DFT results

| Compound | Space group | Case | Functional | Remark | Result |
|---|---|---|---|---|---|
| perovskite SrHfO3 with 6 Ba for Sr in 8 formula units | - | one quasi-random cell, stress-free, space group P2/m | GGA-PBEsol | not checked against measurements; its symmetry isn't settled | lowest zone-center optical phonon (40-atom cell, no LO-TO splitting) 3 cm-1; highest zone-center optical phonon (40-atom cell, no LO-TO splitting) 819 cm-1 |
| Na3Pt4Ge4 | #217 | at the r2SCAN equilibrium geometry | r²SCAN + SOC | - | mean Fermi velocity 5.80 ×10⁵ m/s |
| one W atom replacing one Si atom 2.5 Å under the Si-terminated (112) face of MoSi2 in its tetragonal form | - | - | BEEF-vdW on rescaled rev-vdW-DF2 geometries | the same calculation in rev-vdW-DF2 missed its lab check on pure metals | substitution energy (W taken from solid W, Si returned to solid Si) 2.11 eV; segregation energy (from the like site 4.4 Å deep, negative if this site is favored) -0.39 eV |
| Rh_2/h-BN monolayer | - | lowest-energy 3D or upright configuration | r²SCAN+rVV10 | - | shortest Rh-Rh distance within the cluster 2.31 Å; shortest distance to a surface N atom 2.35 Å; net Bader charge on the cluster 0.02 e; net Hirshfeld spin moment on the cluster 3.8 μB; adhesion energy against the free cluster frozen in this shape (positive if bound) 1.03 eV |
| aqueous [Ba(C4H4O6)(H2O)7] complex | - | distorted bicapped square antiprismatic, singlet, ligand bound by 2 alcohol OH and 1 carboxyl O, protonated at coordinated alcohol O ×2; ligand, in any protonation state: L-tartrate | ωB97M-V/SMD//B3LYP-D4 with no outer waters | - | lowest Wiberg bond order from Ba to the ligand's alcohol OH 0.03; highest Wiberg bond order from Ba to the ligand's alcohol OH 0.04; lowest Wiberg bond order from Ba to water 0.03; highest Wiberg bond order from Ba to water 0.04 |
| a free-standing (101) film of 5 cation layers cut from tetragonal (P42/nmc) HfO2 | - | indexed on a 3.6 × 3.6 × 5.2 Å cell, 1×2 cell, bare | r²SCAN+rVV10 | not checked against measurements; it may have no barrier to the lower form; only metastable | mean bond length in cation layer 1 (counted from the surface, mean of both faces) 2.126 Å; mean bond length in cation layer 2 (counted from the surface, mean of both faces) 2.141 Å; mean bond length in cation layer 3 (counted from the surface, mean of both faces) 2.144 Å |
| α-quartz silica | #154 | pair made of Ge at the Si position and a missing Si atom, charge 0, atom: O with 2 O at 1.45 to 1.46 Å, part of the defect | r²SCAN ΔSCF | such values missed their lab check; less sure, as charge may have moved towards the hole | core-level O 1s binding-energy shift (relative to the perfect crystal) 2.96 eV; final-state (screening) part of the O 1s shift (relative to the perfect crystal) -0.77 eV |
| the gas-phase dissociation Ga(PH3) → Ga + PH3 | - | - | PBE0-D3(BJ)//ωB97X-D3(BJ) | not checked against measurements | bond dissociation energy at 0 K 0.33 eV |
| Cu at the Σ13(510)[001] symmetric tilt GB in bcc Mo | - | interstitial solute, 1.32×10¹⁴ atoms/cm² | LAK + Landauer transport | the same calculation in r2SCAN missed its lab check on pure metals' clean boundaries; may not be converged | specific resistance added to the clean boundary's 0.006 fΩ m²; specific resistance 0.631 fΩ m²; mean electron reflection probability 42.9 %; Landauer conductance per area 0.6804 ×10¹⁵ S/m² |
| gaseous MoCl3(OMe)⁻ | - | quartet, anion of: trichloro(methoxo)molybdenum | PBE0-D3(BJ)//ωB97X-D3(BJ) | the doublet is spin-contaminated, so the true gap may differ much | electronic energy of the doublet relative to the quartet 0.51 eV |
| solid Ba(C14H23)2(thf) (C14H23 has SMILES CC(C)c1cc(C(C)C)c(C(C)C)[cH-]1) | - | molecular crystal, space group C2/c, 2 formula units per primitive cell, hypothetical packing copied from the Sr analogue | rev-vdW-DF2 | - | density 1.287 g/cm³; lattice constant along the unique axis 12.389 Å |
| 3C-SiC | F-43m | Nb on C's site, charge +1, Nb relaxed off the site, no free-carrier scattering | PBEsol (partly with r²SCAN force constants) + T-matrix and Boltzmann transport | the same calculation in r2SCAN missed its lab check on dopants that give free carriers; the defect's scattering is probably a little low; may not be converged in the phonon mesh; from a small supercell, whose images affect the defect strongly | threshold defect concentration (lowering the lattice thermal conductivity at 300 K by 10%) 1.2e+18 cm⁻³; threshold defect concentration (lowering the lattice thermal conductivity at 300 K by 50%) 2.7e+19 cm⁻³ |